Calculated properties

Within HSE06 on r2SCAN geometries, an O atom (neighbours In at 2.06 Å (which has 5 O), In at 2.10 Å (5 O), In at 2.17 Å (5 O); 2.94 Å from the defect) at interstitial H (charge -1; as H on metal; nearest metals In at 1.8 Å, In at 2.0 Å, Ga at 3.1 Å, Ga at 3.5 Å and Ga at 3.7 Å) in amorphous In-Ga oxide (In:Ga = 1:1) (remark: such values missed their lab check; a learned potential made the glass; usually not the lowest form at this charge) is found to have a quadrupole coupling C_Q of ¹⁷O of 3.98 MHz and a field-gradient asymmetry η of 0.62.
Within rev-vdW-DF2//r2SCAN+rVV10, the reaction O-WCl4* + ZnEt2 → O-WEtCl3* + ZnEtCl (ligand swap with a co-reactant; following O-H* + WCl5 → O-WCl4* + HCl; the grafted W is bonded to one O and one OH of the surface) on hydroxylated α-cristobalite SiO2(101) with 4.9 single silanols per nm² (1.63 nm² cell) (remark: not checked against measurements) is found to have an adsorption energy before reaction (negative if bound) of -0.64 eV, a reaction energy (from the separated reactants to the separated products) of -0.56 eV, a reaction energy (from the separated reactants to the separated products, at the best site found) of -0.63 eV, a reaction energy (from the separated reactants to the adsorbed products, before desorption) of -1.25 eV and a desorption energy of the gaseous product of 0.69 eV.
CHCHCCHCC* → CCHCC* + C2H2* on Ir(100) was studied in RPBE//rev-vdW-DF2, where its activation barrier from the adsorbed reactant equals 1.31 eV.
Within ωB97X-D3(BJ), the product complex of the gas-phase ligand exchange Ru(CH3)F4 + Al(CH3)3 → Ru(CH3)2F3 + Al(CH3)2F (quartet) is found to have an entropy at 298 K and 1 bar relative to the separated reactants of -154.2 J/(mol K), a F-Al distance (additional bond between the two reactants) of 1.68 Å, a F-Al Mayer bond order (additional bond between the two reactants) of 0.93, a total Hirshfeld charge on the first reactant's atoms of -0.57 e and a net spin population on the first reactant's atoms of 2.03.
AlH* → Al* + H* on Pt(111) was studied in rev-vdW-DF2 (remark: this method missed its lab check; no saddle, as the path falls straight to the products), where its energy of the proposed path's top above the adsorbed reactant equals 0.21 eV.
Within r2SCAN ΔSCF on r2SCAN+rVV10 geometries, a C atom (bonded to H and 2 O) of intact adsorbed HCOOH on non-crystalline HfO2 carrying 6.7 fluorine atoms per nm² of surface (coverage 0.84 per nm²) (remark: not checked against measurements; one small patch, and a learned potential made the glass; the surface is metastable, as it has a lower form; at best metastable, as a reacted form is lower; a bond of the surface opens) is found to have an initial-state part of the C 1s shift (relative to C bonded to H and 2 O in gaseous HCOOH) of 1.64 eV.
Fluorine trapped by the tantalum vacancy in Ta5N6 (P6_3/mcm) (the lowest of the inequivalent Ta sites, F next to 2 Ta and 4 N, including the vacancy's formation, F taken from HF with release of H2, removed Ta referred to the pure element) was studied in r2SCAN+rVV10 on rescaled r2SCAN geometries (remark: not checked against measurements; the real crystal is probably full of vacancies, unlike this ideal one; a site further from the vacancy may bind it more), where its solution energy (without zero-point energy) equals 2.39 eV and its solution energy (with zero-point energy from r2SCAN) equals 2.36 eV.
The recoil ejection of TiH from the surface of initially clean TiN(100) with 8.4 H atoms added per nm² (kick along the outward normal to the group TiH as a whole, which has 4 Ti-N and 1 Ti-H bonds to the surface and whose Ti lies 2.78 Å below the highest atom, 0.71 nm² cell at 0 K) was studied in r2SCAN, where its mean Bader charge of the N bonded to it (before the kick) equals -1.72 e.
Within r2SCAN+rVV10, a shorted capacitor of polar (Pca21) Hf0.5Zr0.5O2 (111) between Ru(0001) electrodes (6 cation planes thick, ordered alloy, hcp Ru strained to fit the film, abrupt single-domain model, polarization counted from cubic fluorite, with Mg in place of all the outermost cations and 1 O removed for each outermost cation at its top interface, polarized toward the top interface) (remark: not checked against measurements) is found to have an out-of-plane electric field in the film (negative if it opposes the polarization) of 3.8 MV/cm.
An O atom (neighbours Ga at 1.84 Å (which has 4 O), Ga at 1.86 Å (3 O), Zn at 2.00 Å (4 O); 2.42 Å from the defect) at an O vacancy holding one H (charge 0; as H on metal; the missing O was bonded to 2 Ga and 1 Zn; nearest metals Ga at 1.8 Å, Zn at 2.0 Å, Ga at 2.2 Å, Ga at 2.6 Å and Ga at 2.8 Å) in non-crystalline Ga-Zn oxide of metal composition Ga:Zn = 5:1 was studied in HSE06 on r2SCAN geometries (remark: a learned potential made the glass; it may ionize in a larger cell; this form is never the stable one in HSE06), where its net s spin on the atom (in its PAW sphere) equals 0.005 electrons and its net p spin on the atom (in its PAW sphere) equals 0.044 electrons.
substitutional Mo on W sites at the (114)[1-10] symmetric tilt grain boundary of C11b-WSi2 (substituting for W 0.6 Å from the boundary plane, one solute atom per 0.82 nm²) was studied in r2SCAN (remark: not checked against measurements), where its segregation energy from a substitutional site in bulk WSi2 (negative if bound) equals 0.00 eV.
Within r2SCAN+rVV10, RuCp2 adsorbed on bare monoclinic ZrO2(001) (coverage 0.93 per nm², intact) (remark: not checked against measurements; the surface is metastable, as it has a lower form; a bond of the surface opens) is found to have an adsorption energy (negative if bound) of -1.29 eV.
Within r2SCAN with half a core hole, an O atom (neighbours Ga at 1.92 Å (which has 5 O), Zn at 1.98 Å (5 O), Zn at 1.98 Å (4 O), Ga at 2.14 Å (4 O); 2.7 Å from the defect) at an O vacancy (charge 0; the missing O was bonded to 1 In, 1 Ga and 2 Zn; nearest metals Ga at 1.7 Å, In at 1.9 Å, Zn at 2.0 Å, Zn at 2.6 Å and Ga at 2.8 Å) in amorphous In-Ga-Zn-O (In:Ga:Zn = 2:1:3) (1 eV broadening, energy scale calibrated to ZnO's measured peak) (remark: not checked against measurements; a learned potential made the glass; it may ionize in a larger cell) is found to have a peak cross-section of the O K-edge absorption (1st of 3 peaks) of 0.94 Mb, a peak cross-section of the O K-edge absorption (2nd of 3 peaks) of 0.91 Mb and a peak cross-section of the O K-edge absorption (3rd of 3 peaks) of 1.05 Mb.
The band of the Ti-O stretch of O bonded to Hf and two Ti (mixed with the symmetric Hf-O stretch of O bonded to Hf and two Ti; one mode per cell) at the reacting site after the step HfCl4 → HfCl3* + Cl* on bare anatase TiO2(101) (1.2 nm² cell) was studied in PBEsol (remark: not checked against measurements; the product may have lower forms), where its infrared intensity (per cell, field normal to the surface) equals 130 km/mol.
Within DD-PBE0 on HSE06 geometries, Cl on the O site adjacent to La on the Al site in α-Al2O3 (R-3c) (charge 0, spin 1/2, about C1 symmetry, nucleus: Cl with 3 Al at 2.13 to 2.25 Å and 1 La at 2.61 Å, part of the defect, 2.61 Å from the atom with the most spin) (remark: this charge is never the stable one; the isotropic part lacks core polarization) is found to have an isotropic ³⁵Cl hyperfine coupling a of -4.41 MHz and an axial ³⁵Cl hyperfine coupling b (A∥ = a + 2b) of -0.68 MHz.
near-interface O interstitial in HfO2/Ge(001) (0.5 Å into the Ge from interface 1, the upper (001) face of Ge against HfO2, bonded to 2 Ge at charge +2, bonded to 1 Ge + 1 Hf at charge -2) was studied in HSE06 (remark: one site in one model; one charge is only metastable; includes a wider rearrangement of the stack; the defect moves or rebonds away from this site; not converged with the cell's size; its depth differs with its charge; this method missed its lab check; includes rebonding), where its mass-weighted displacement ΔQ between the charge states (0/-2) equals 30.4 amu^½ Å.
Zn_Al near the a-Al2O3/a-InGa3Zn2O8 interface (1.3 Å into the amorphous Al2O3 from interface 2, at a site bonded to 4 O) was studied in TASK (remark: one site in one model; one charge is only metastable; the glass itself may hold the carrier; a charge may be bound only by the small cell; the same calculation in HSE06 missed its lab check), where its transition level above valence band of amorphous InGa3Zn2O8 (0/-1) equals 0.19 eV.
An In atom (bonded to 6 O at 2.08 to 2.35 Å) in amorphous In-Zn oxide (In:Zn = 2:1) (defect-free, quenched sample 6) was studied in r2SCAN with semicore states (remark: such values missed their lab check, which had only other elements; a learned potential made the glass), where its quadrupole coupling C_Q of ¹¹⁵In equals -216 MHz.
Within binary-encounter-Bethe (BEB) theory on G0W0 levels//ωB97X-D3(BJ), gaseous ReCl (name: rhenium monochloride) (remark: not checked against measurements; a ground state's spin is unsure) is found to have a peak total electron-impact ionization cross section of 10.5 Å² and an electron energy at the peak of the ionization cross section of 62 eV.
Within r2SCAN+rVV10 with HSE06 band edges, interstitial Ta in rock-salt PbSe (Fm-3m) (remark: a lower state may be missing; a further charge may be stable; this method missed its lab check) is found to have a highest stable charge of 5 e and a lowest stable charge of 3 e.
Ir(Me-amd)(CO)2 + SiH2Cl2 → IrH(Me-amd)(SiHCl2)(CO)2 (oxidative addition, gas phase) (Me-amd: N,N'-dimethylacetamidinate) was studied in ωB97X-D3(BJ), where its activation entropy at 298 K and 1 bar (from separated reactants, singlet path) equals -180.2 J/(mol K) and its zero-point contribution to the activation enthalpy (from separated reactants, singlet path) equals 1.4 kJ/mol.
gaseous PH(NEt2)2 (name: bis(diethylamino)phosphine) was studied in ωB97M-V//ωB97X-D3(BJ), where its N 2p share of the orbital emptied by vertical ionization equals 73 %, its C 2p share of the orbital emptied by vertical ionization equals 10 %, its H 1s share of the orbital emptied by vertical ionization equals 8 %, its P 3p share of the orbital emptied by vertical ionization equals 4 % and its root-mean-square radius of the orbital emptied by vertical ionization equals 2.1 Å.
Within r2SCAN, interstitial Br diffusion in Ti5Si3 (P6_3/mcm) (at the highest saddle for diffusion in three dimensions, Br next to 2 Si and 6 Ti, host Si displaced off the lattice sites) is found to have a Bader charge of Br of -1.07 e and a Bader volume of Br of 18.2 Å³.
Within r2SCAN, interstitial Br in RhSi (Pnma) (another low site, Br takes a site of Si and pushes that atom out, Br next to 6 Rh and 3 Si, host Si displaced off the lattice sites, 0.09 Å from the nearest ideal Si site) is found to have a shortest Br-Rh distance of 2.50 Å and a shortest Br-Si distance of 2.83 Å.
Within r2SCAN, an O atom (bonded to 1 Ga and 3 Zn; 3.12 Å from the defect) at an O vacancy holding one H (charge +1; as H on metal; the missing O was bonded to 1 Ga and 3 Zn; nearest metals Zn at 1.7 Å, Zn at 2.1 Å, Zn at 2.2 Å, Ga at 3.0 Å and Zn at 3.4 Å) in non-crystalline Ga-Zn oxide of metal composition Ga:Zn = 1:5 (remark: such values missed their lab check; a learned potential made the glass; the sign means little, as η is near 1) is found to have a quadrupole coupling C_Q of ¹⁷O of 0.83 MHz and a field-gradient asymmetry η of 0.98.
P-doped ZnO (P63mc, 6.25% of Zn sites substituted, 2.6×10²¹ cm⁻³) (periodic array of neutral dopants, at the undoped r2SCAN lattice, site symmetry m, no spin-orbit coupling) was studied in TASK on r2SCAN geometries (remark: the same calculation in HSE06 missed its lab check; the Fermi level is uncertain), where its Fermi level above the valence band edge equals 3.749 eV and its rise of the absorption edge equals 1.918 eV.
Within rev-vdW-DF2//r2SCAN+rVV10, OH adsorbed on the bare (111) surface of Si in a (2×2) adatom plus rest-atom reconstruction (coverage 0.65 per nm², intact) (remark: the same calculation in r2SCAN+rVV10 missed its lab check; the gap nearly closes, so it's sensitive to the cell and method) is found to have an adsorption energy (negative if bound) of -4.41 eV.
Al on the Ge site adjacent to Si on the Ge site in quartz-type GeO2 (charge +1, spin 1, about C1 symmetry, nucleus: O with 1 Al at 1.68 Å and 1 Ge at 1.73 Å, 2.95 Å from the atom with the most spin) was studied in PBEsol on HSE06 geometries, where its isotropic ¹⁷O hyperfine coupling a equals -6.21 MHz, its axial ¹⁷O hyperfine coupling b (A∥ = a + 2b) equals -9.73 MHz, its quadrupole coupling eQVzz/h of ¹⁷O equals -4.58 MHz and its net spin on the atom (in its Voronoi cell) equals 0.183 electrons.
Within HSE06-D3//r2SCAN+rVV10, WF6 on GaAs(100)-(2×2) capped by As-S mixed dimers (coverage 0.78 per nm², intact) (remark: not checked against measurements; the gap nearly closes, so it's sensitive to the cell and method) is found to have an adsorption energy (negative if bound) of -0.52 eV.
Within rev-vdW-DF2, the reaction Al(CH3)2Cl* → Al(CH3)2* + Cl* on Al-terminated Al3Ti(110) precovered with 3.6 CH3CH(CH3)O per nm² (1.4 nm² cell) (remark: the saddle has no imaginary mode on a rigid slab; the layer rearranges into a higher form than its reference, and a lower one may exist) is found to have a Al-Cl distance in the transition state (breaking bond) of 2.48 Å, a net Bader charge on the adsorbate in the transition state of -0.06 e and a zero-point correction to the forward barrier of 0.01 eV.
Within r2SCAN+rVV10 on rev-vdW-DF2 geometries, an ordered monolayer of the phosphonic acid C8H19O3P (R-PO(OH)2 → RPO3H* + ½ H2, R = octyl) on clean NiAl(110) (remark: this kind of calculation missed its lab check) is found to have a packing density with the lowest energy per molecule (out of 3.46 and 4.33) of 4.33 molecules/nm².
a carbon dangling bond (three silicon neighbors) with added sulfur near the interface between SiO2 and the polar faces of 4H-SiC (0.9 Å into the 4H-SiC from interface 2, the C face, (000-1), of 4H-SiC against SiO2) was studied in HSE06 (remark: one site in one model; its depth differs with its charge; this method missed its lab check), where its isotropic S-33 hyperfine coupling of the atom with the most spin (charge state 0) equals 19.7 MHz.